{"formula": "ZnGaAl2", "sg": "P4/mmm", "xc": "r2SCAN+rVV10", "plasma frequency along a [eV]": 11.75, "plasma frequency along b [eV]": 11.75, "plasma frequency along c [eV]": 12.12, "highest plasma frequency of any direction [eV]": 12.12}
{"formula": "YSc2ZrTiN5", "sg": "R3m", "xc": "r2SCAN", "formation energy [eV/atom]": -2.00}
{"formula": "MoBe4C3", "sg": "P63/mmc", "xc": "HSE06", "calculated least direct gap [eV]": 0.86}
{"formula": "LiBSe2", "sg": "P-4m2", "case": "temperature: 300, grain: 20", "xc": "Boltzmann equation in r2SCAN+rVV10", "mean lattice thermal conductivity at 300 K by the Boltzmann equation in r2SCAN [W/(m K)]": 31.78, "lattice thermal conductivity in its worst direction at 300 K by the Boltzmann equation in r2SCAN [W/(m K)]": 15.35, "ratio of the best direction's lattice thermal conductivity to the worst's at 300 K by the Boltzmann equation in r2SCAN": 2.61, "mean width of the phonons, as a share of their frequency, at 300 K by the Boltzmann equation in r2SCAN [%]": 0.80, "share of the lattice thermal conductivity that is tunnelling between modes at 300 K by the Boltzmann equation in r2SCAN [%]": 0.00, "mean lattice thermal conductivity in r2SCAN with dispersion forces at 300 K in grains of 20 nm [W/(m K)]": 8.2}
{"formula": "YBeGe2", "sg": "Cmcm", "xc": "r2SCAN+rVV10", "density [g/cm³]": 5.75, "energy above competing phases [meV/atom]": 115, "cohesive energy [eV/atom]": 4.56, "states at Fermi level [per eV per atom]": 0.31}
{"formula": "SrAg2Sn2 (103) surface", "sg": "I4/mmm", "xc": "r2SCAN", "work function [eV]": 3.84}
{"formula": "La2MgZrS6", "sg": "P21/c", "xc": "r2SCAN+rVV10", "shear modulus [GPa]": 36, "Young's modulus [GPa]": 94}
{"formula": "LiCuCl4", "sg": "P21/c", "xc": "AMSET without the carriers' screening of phonons (r2SCAN's bands fitted to HSE06's, with spin-orbit coupling)", "mobility of electrons at 300 K by AMSET [cm²/(V s)]": 12, "peak power factor with electrons at 300 K by AMSET [μW/(cm K²)]": 2.5, "Seebeck coefficient with 10¹⁹ electrons per cm³ at 300 K by AMSET [μV/K]": -315, "peak figure of merit with electrons at 300 K for an assumed lattice": 0.07, "mobility of electrons at 300 K by AMSET along the second-best axis [cm²/(V s)]": 15, "rate at which polar phonons scatter electrons in the pure crystal at 300 K [per ps]": 120.3}
{"formula": "Ca2PO3N", "sg": "P212121", "case": "no spin", "xc": "r2SCAN", "density [g/cm³]": 3.34, "cohesive energy [eV/atom]": 5.63}
{"formula": "Fe3Co2NiSi2", "sg": "R3m", "xc": "r2SCAN", "shear modulus [GPa]": 105, "Young's modulus [GPa]": 269}
{"formula": "tungstic oxide", "sg": "R3c", "xc": "r2SCAN", "lowest optical vibration [cm⁻¹]": 56, "width of negative permittivity between 770 and 1250 cm⁻¹ [cm⁻¹]": 189}
{"formula": "Mo5B6", "sg": "Cmmm", "xc": "r2SCAN", "density [g/cm³]": 8.35, "energy above competing phases [meV/atom]": 41, "cohesive energy [eV/atom]": 6.40, "states at Fermi level [per eV per atom]": 0.39}